{"formula": "Ag4 Bi1 O4 S4 Sb3", "sg": "I4mm, #107", "xc": "HSE06+D3", "calculated band gap [eV]": 1.03}
{"formula": "Ba1 Li2 S1 Se3 Si1", "sg": "Cm, #8", "xc": "DFT-LDA", "calculated band gap [eV]": 1.84}
{"formula": "Na1 O1", "sg": "P6₃/mmc, #194", "case": "(112̄0)-oriented surface, d_slab = 9.2 Å", "xc": "TASK", "remark": "doubtful: the result may have an error that comes from the set-up or the analysis", "calculated band gap [eV]": 2.79}
{"formula": "CaO2", "sg": "Pna21", "case": "(100) surface, 7.0 Å film", "xc": "DFT (PBEsol)", "calculated band gap [eV]": 2.83}
{"formula": "Ge1 Se4 Ti1", "sg": "I4₁/a, #88", "xc": "r2SCAN meta-GGA", "calculated band gap [eV]": 0.00}
{"formula": "C1 Mg1 Ti2", "sg": "P6₃/mmc, #194", "xc": "HSE06 hybrid DFT", "calculated band gap [eV]": 0.00}
{"formula": "Ge1 O8 Sc4", "sg": "C2/m, #12", "case": "(100)-oriented surface, d_slab = 5.0 Å", "xc": "HSE06 hybrid DFT", "calculated band gap [eV]": 4.20}
{"formula": "Ni3 Pd1", "sg": "R3̄m, #166", "xc": "r2SCAN meta-GGA", "calculated band gap [eV]": 0.00}